Within r2SCAN+rVV10, Y3AuTe2 (#70) is found to have an Y 4d partial density of states at the Fermi level per eV per Y atom of 1.07, an Au 5d partial density of states at the Fermi level per eV per Au atom of 0.069, a Te 5s partial density of states at the Fermi level per eV per Te atom of 0.007 and a Te 5p partial density of states at the Fermi level per eV per Te atom of 0.088.